Crystal	System	Functional	Remark	Initial-state Ga 1s core-level binding energy shift relative to the Ga average in the defect-free film [eV]	Ga 1s binding energy shift in the initial-state approximation, relative to the same atom without the defect [eV]
reduced-density amorphous InGaZnO4 (ρ = 5.53 g cm⁻³)	Ga atom (with a share of the trapped electrons; neighbours O at 1.88, 1.92 and 1.95 Å; nearest metal Zn at 2.44 Å; 4.25 Å from the defect) at an O vacancy holding one H (charge -1; as H on metal; the missing O was bonded to 2 In and 1 Zn; nearest metals In at 2.0 Å, In at 2.1 Å, Zn at 2.7 Å, Zn at 3.5 Å and In at 3.6 Å)	r2SCAN meta-GGA	not checked against measurements; a learned potential made the glass; it may ionize in a larger cell; metals trap two of the electrons, and in HSE06 such forms are almost never as stable as charge +1; without the cell's charged background, about 0.2 eV higher per unit of positive charge; with the core hole its sign may differ	-0.36	-0.18